Q: What does r²SCAN give for LaPt6B2 (P6/mmm)?
A: The smallest principal Drude plasma energy ħω_p is 4.62 eV, the lowest plasmon energy is 22.06 eV and the hyperbolic spectral bandwidth Δ(ħω) is 0.00 eV.

Q: What does r²SCAN give for CrNbB4 (P6/mmm)?
A: The smallest principal Drude plasma energy ħω_p is 3.53 eV and the lowest plasmon energy is 23.54 eV.

Q: What does r²SCAN give for NbRuB (Pmma)?
A: The smallest principal Drude plasma energy ħω_p is 1.97 eV.

Q: What does r²SCAN give for Ir5Mg2B2As (P4/mbm)?
A: The smallest principal Drude plasma energy ħω_p is 3.06 eV.

Task: estimate the r²SCAN result for Ru12Sc2P7 (P-6).
Answer: smallest principal Drude plasma energy ħω_p 1.35 eV, lowest plasmon energy 22.39 eV and hyperbolic spectral bandwidth Δ(ħω) 0.00 eV

Task: estimate the r²SCAN result for TiMo2C2 (C2/c).
Answer: smallest principal Drude plasma energy ħω_p 3.38 eV, lowest plasmon energy 23.82 eV and hyperbolic spectral bandwidth Δ(ħω) 0.00 eV

Task: estimate the r²SCAN result for Fe4MnSiB2 (I4/mcm).
Answer: smallest principal Drude plasma energy ħω_p 3.42 eV and lowest plasmon energy 22.45 eV

Q: What does r²SCAN give for Al4Ru5Ge (P4/mmm)?
A: The smallest principal Drude plasma energy ħω_p is 6.36 eV, the lowest plasmon energy is 23.10 eV and the hyperbolic spectral bandwidth Δ(ħω) is 0.00 eV.

Q: What does r²SCAN give for Au3Pt (R-3m)?
A: The smallest principal Drude plasma energy ħω_p is 6.76 eV and the lowest plasmon energy is 23.76 eV.

Task: estimate the r²SCAN result for Al5Ir4Fe (P4/mmm).
Answer: smallest principal Drude plasma energy ħω_p 3.76 eV